DFT results

SnGeSi14 (space group Amm2) / DFT (PBEsol) / mean distance from Sn to its 4 nearest neighbours: 2.536 Å
Ir4Mn3Al (space group Im-3m), Si on the Mn site, 1 of 12 replaced / PET-OMat-S (machine-learned potential) / substitution energy: -1.13 eV
MoCoSi (space group F-43m), Al on the Si site, x_Al = 12.5% / DFT (PBE) / lattice constant a: 5.556 Å / mean distance from the doped site to its 4 nearest neighbours: 2.468 Å / change in volume per atom: 0.556 %
ferroelectric lithium metaniobate (space group R3c), Cd on the Li site, x_Cd = 12.5% / DFT (PBE) / calculated widest gap near the Fermi level: 2.987 eV / calculated gap between filled and empty levels: 0.000 eV; vs expt.: undoped LiNbO3 (R3c): optical gap 3.8 eV (optical absorption)
In3GaN4 (space group Pm-3m) / DFT-LDA (remark: doubtful) / density of states within about 0.4 eV of the Fermi level: 0.088 states/eV per atom
WMoS4 (space group Pmmn) / rev-vdW-DF2 (remark: doubtful) / electron effective mass: 0.68 electron masses
YTaMo2W2 (space group Imm2) / MACE-MPA-0 (machine-learned potential) / formation energy: 0.10 eV per atom
GeSi11 (space group Cm), neutral missing Si atom (site 3 of 11), 36-atom host supercell / DFT (PBEsol) / mean outward shift of the defect site's first shell of neighbours: -0.240 Å / largest shift of a host atom: 0.302 Å